## Sc2CoAl3 (P63/mmc), neutral aluminum-on-cobalt antisite (Al_Co), 36-atom cell, from the pure elements
r²SCAN results
defect formation energy: 0.2 eV

## Ca8AuBi5 (I-4), neutral bismuth vacancy (V_Bi) (site 1 of 2), 28-atom cell, from the pure elements
HSE results
remark: doubtful: it includes the strain energy of another functional's geometry
defect formation energy: 2.8 eV

## Ga3Al5P4As4 (R3m), neutral arsenic vacancy (V_As) (next to 4 Al), 48-atom cell, from the pure elements
HSE results
remark: doubtful: it includes the strain energy of another functional's geometry
defect formation energy: 4.5 eV

## HgZn2S2Se (P3m1), neutral zinc-on-mercury antisite (Zn_Hg) (next to 1 S and 3 Se), 36-atom cell, from the pure elements
PET-MAD-S 1.6 (machine-learned potential) results
defect formation energy: -1.6 eV

## Sc2IrCrO8 (Cmmm), neutral iridium-on-scandium antisite (Ir_Sc), 24-atom cell, from the pure elements
HSE results
remark: doubtful: it includes the strain energy of another functional's geometry
defect formation energy: 5.7 eV

## Sc3CoAl3Sn2 (P31m), neutral tin-on-scandium antisite (Sn_Sc), 27-atom cell, from the pure elements
r2SCAN+rVV10 results
defect formation energy: 2.7 eV

## La3Bi2Te (Immm), neutral H interstitial, 30-atom cell, from the pure elements
HSE results
remark: doubtful: it includes the strain energy of another functional's geometry
defect formation energy: 0.2 eV

## Si4C (Imm2), neutral copper at an interstitial site (Cu_i), 30-atom cell, C-rich
GGA-PBEsol results
defect formation energy: 1.4 eV

## Ca2RhPt3Ga4 (P-4m2), neutral platinum vacancy (V_Pt) (4-fold site), 30-atom cell, from the pure elements
HSE results
remark: doubtful: it includes the strain energy of another functional's geometry
defect formation energy: 2.3 eV

## CdHg3ZnTe5 (Cm), neutral Te vacancy (site 2 of 5), 30-atom cell, from the pure elements
r2SCAN+SOC results
remark: doubtful: it includes the strain energy of another functional's geometry
defect formation energy: 1.5 eV

## Ti10PdSb5 (C2), neutral titanium-on-antimony antisite (Ti_Sb) (next to 2 Pd and 8 Ti), 32-atom cell, from the pure elements
r²SCAN results
defect formation energy: 1.6 eV

## Ca2Ag3AlSn4 (P-4m2), neutral silver vacancy (V_Ag) (5-fold site), 30-atom cell, from the pure elements
GGA-PBEsol results
defect formation energy: 0.3 eV

## MgScNi4 (F-43m), neutral scandium-on-nickel antisite (Sc_Ni), 24-atom cell, from the pure elements
GGA-PBEsol results
defect formation energy: 1.0 eV

## Cd2P2O7 (P-1), neutral lithium at an interstitial site (Li_i), 44-atom cell, from the pure elements
HSE results
remark: doubtful: it includes the strain energy of another functional's geometry
defect formation energy: 0.1 eV

## Sc2InS4 (I41/amd), neutral sulfur vacancy (V_S), 28-atom cell, from the pure elements
mBEEF results
remark: doubtful: it includes the strain energy of another functional's geometry
defect formation energy: 2.6 eV

## V7Ru (Im-3m), neutral ruthenium vacancy (Vac_Ru), 32-atom cell, Ru-rich
AM05 results
defect formation energy: 4.5 eV